DFT results

RbPbF3 [P63, No. 173] / r2SCAN / magnetic moment per atom 0.00 μ_B/atom
Ni3In2 [P63/mmc] / BEEF-vdW / magnetic moment per atom 0.00 μ_B/atom
Cu3(PO4)2 [P-1, No. 2] / r2SCAN / magnetic moment per atom 0.00 μ_B/atom
CrCl2 [Pnnm, No. 58] / r2SCAN / magnetic moment per atom 0.00 μ_B/atom